Calculated properties

BaSnS3 (space group Pnma), (010) surface, 3.9 Å film
functional: HSE06
E_vac − E_CBM: 3.3 eV

Al5P2AsSb2(100) surface (space group Imm2, orthorhombic), film 4.1 angstroms in thickness
functional: MS2
E_vac − E_CBM: 3.6 eV

LaI3 (space group Cmcm, orthorhombic), sheet, 2-layer slab
functional: HSE06+D3(BJ)
E_vac − E_CBM: 3.7 eV

GaSr2SbP(010) surface (space group P21/m, monoclinic), film 8.8 angstroms in thickness
functional: HSE06
E_vac − E_CBM: 3.0 eV

AgFeKF6(100) surface (space group C2, monoclinic), film 5.9 angstroms in thickness
functional: PBEsol
E_vac − E_CBM: 6.4 eV

In3P2As(010) surface (space group Cc, monoclinic), film 6.3 angstroms in thickness
functional: PBEsol
E_vac − E_CBM: 4.6 eV

ScYO4(010) surface (space group Cm, monoclinic), film 5.3 angstroms in thickness
functional: r²SCAN
E_vac − E_CBM: 1.3 eV

ZrAg2Cl6(11-20) surface (space group R-3, rhombohedral), film 9.9 angstroms in thickness
functional: r²SCAN
E_vac − E_CBM: 4.4 eV

ZrSrPI(11-20) surface (space group R3m, rhombohedral), film 8.1 angstroms in thickness
functional: LDA
E_vac − E_CBM: 2.7 eV

InSc2N3(100) surface (space group P4/nmm, tetragonal), film 6.4 angstroms in thickness
functional: MS-B86bl
E_vac − E_CBM: 3.2 eV

BaV2O6 (space group P21/c), (010) surface, 10.6 Å film
functional: optPBE-vdW
E_vac − E_CBM: 4.5 eV

Sn2Pb3Se5, (010) film, t_film ≈ 9 Å, surface ∥ parent {100}_cubic
functional: HSE06
E_vac − E_CBM: 3.5 eV

CaLa2ZrO6 (space group P21/c), (010) surface, 12.0 Å film
functional: r²SCAN+D3(BJ)-ATM
E_vac − E_CBM: 1.7 eV

NaCd4P3 (space group R-3m), (11-20) surface, 8.6 Å film
functional: r²SCAN
E_vac − E_CBM: 4.0 eV

Y2MgTe4(110) surface (space group C2/m, monoclinic), film 12.2 angstroms in thickness
functional: BEEF-vdW
E_vac − E_CBM: 4.1 eV

In3AsSSe2(100) surface (space group Pmn21, orthorhombic), film 8.2 angstroms in thickness
functional: HSE06
E_vac − E_CBM: 4.2 eV

RhZnF6(10-10) surface (space group R-3, rhombohedral), film 7.2 angstroms in thickness
functional: r²SCAN
E_vac − E_CBM: 7.9 eV

Zn3Mg2S4Se(010) surface (space group Cm, monoclinic), film 5.9 angstroms in thickness
functional: HISS+SOC
E_vac − E_CBM: 2.9 eV

AuScBaSe3(010) surface (space group P21/m, monoclinic), film 8.1 angstroms in thickness
functional: TASK
E_vac − E_CBM: 2.4 eV

Zr2HfS3Se3, sheet
functional: SG4
E_vac − E_CBM: 5.1 eV

Zr2Hf3Se10, sheet
functional: mBEEF
E_vac − E_CBM: 5.2 eV

tetragonal NbYO4(101) surface, film 9.3 angstroms in thickness
functional: HSE12s
E_vac − E_CBM: 1.3 eV

NdO2(010) surface (space group C2/m, monoclinic), film 8.0 angstroms in thickness
functional: PBEsol
E_vac − E_CBM: 2.6 eV

CdGePAs (space group Cc), (010) surface, 8.2 Å film
functional: HSE06
E_vac − E_CBM: 4.2 eV